Computed values

[r²SCAN+rVV10 with HSE06 band edges] Mg2SnSiAs4 (I-4), Sn on Mg's site, site 2a at 0 0 0: number of singly occupied orbitals in the +2 charge state = 0.00, number of singly occupied orbitals in the +1 charge state = 1, number of singly occupied orbitals in the 0 charge state = 0.00, number of singly occupied orbitals in the -2 charge state = 0.00
[r²SCAN+rVV10] Ni1 Se5 (Cmmm, #65): theoretical bandgap in the monolayer limit = 0.00 eV
[r²SCAN+rVV10] BaSrPdAl (R3m): exfoliation energy (E_exf) = 37.2 meV/Å², layer exfoliation energy (ΔE_exf) = 157 meV/atom, monolayer DOS at EF = 0.78 per eV per atom, ΔV_vac across the monolayer = 0.03 eV, net moment μ_net of the free-standing layer = 0.06 μB per formula unit
[DFT-r2SCAN] Ag1 Cu7(101) (P4/mmm, #123), terminated by half a layer of Cu, with Cu, Cu, Cu and Ag beneath: shift of the outer Cu atoms toward the vacuum, relative to the slab midplane = -0.29 Å
[r²SCAN+rVV10] Ag1 In3 P2 Se2 (P-4m2, #115), neutral vacancy on the silver sublattice (V_Ag), Ag-rich conditions: formation enthalpy = 0.55 eV
[DFT-r2SCAN] Ni1 P1 Rh1(111) (P4/nmm, #129), P-terminated, with Rh beneath: surface energy γ = 1.60 J m⁻²
[DFT-r2SCAN] GaAlN2 (P3m1), self-trapped hole (remark: no self-trapped carrier was found): stabilisation energy of the self-trapped state = 0.00 eV
[r²SCAN with HSE06 band edges] Ag5 O4 P1 Se1 (P4/nmm, #129), vacancy on the silver sublattice (V_Ag), 2c site at fractional coordinates (0.25, 0.25, 0.03), growth optimized for forming this defect: ΔHf (EF = E_VBM + Eg/2) = 0.59 eV
[DFT-r2SCAN] hafnon (hafnium silicate), complex formed by a fluorine substitutional on oxygen and a phosphorus substitutional on silicon (F_O–P_Si): charge-state transition level (2+/0) referenced to the VBM = 3.00 eV, charge-state transition level (0/4-) referenced to the VBM = 5.36 eV
[r²SCAN with HSE06 band edges] half-Heusler ScNiSb (F-43m, #216), oxygen substitutional on antimony (O_Sb): charge-state transition level (0/-) referenced to the VBM = 0.14 eV, charge-state transition level (0/-) under the CBM = 0.26 eV
[DFT-r2SCAN] B2 Co2 Mg1(101) (I4/mmm, #139), terminated by half a layer of Mg, with Co beneath: shift of the outer Mg atoms toward the vacuum, relative to the slab midplane = -0.13 Å
[r²SCAN with HSE06 band edges] β-Cs2I4O11, chlorine substitutional on oxygen (Cl_O), position 4e, fractional coordinates 0.4, 0.03, 0.61, with the crystal's decomposition phases as atomic reservoirs (remark: further charges may be stable): ΔHf (EF = E_VBM + Eg/2) = 1.76 eV
[r²SCAN with HSE06 band edges] cubic perovskite barium zirconate, vacancy on the zirconium sublattice (V_Zr): ZPL of the conduction-band-to-defect transition (initial charge state 0) = 3.01 eV, Franck–Condon relaxation energy on electron trapping by the 0 charge state = 3.14 eV
[r²SCAN with HSE06 band edges] Ca1 O5 Ti2 (Pbam, #55), chlorine substitutional on oxygen (Cl_O), Wyckoff 4f, x = 0, y = 0.5, z = 0.29, most favourable chemical potentials for this defect (remark: further charges may be stable): formation energy in the +1 charge state with the Fermi level at the valence band maximum = -1.94 eV
[DFT-HSE06] O8 Sn1 Zr3(211) (P-43m, #215), terminated by half a layer of O, with O, ZrSnO (out of ZrSnO2) and 2 Zr beneath, from the bulk band edges: CBM depth below vacuum = 2.93 eV
[DFT-r2SCAN] scandium(III) sulfide(103) (Fddd, #70), Sc2S3-terminated, with Sc2S3 beneath: tensile surface stress τ averaged over in-plane directions = 0.9 N/m